Computed values

Compound & Space group & Method & γ$_{RPA}$ [J/m^2] \\
\hline
TlCu$_2$Th$_2$ & Cmmm & RPA on RPBE's orbitals, for r²SCAN's lowest face & 1.27 \\
ZnGeO$_3$ ilmenite & - & RPA on RPBE's orbitals, for r²SCAN's lowest face & 0.60 \\
IrNi$_2$La$_2$ & Immm & RPA on RPBE's orbitals, for r²SCAN+rVV10's lowest face & 1.14 \\
ZrCaN$_2$ & R$\bar{3}$m & RPA on RPBE's orbitals, for r²SCAN's lowest face & 1.19 \\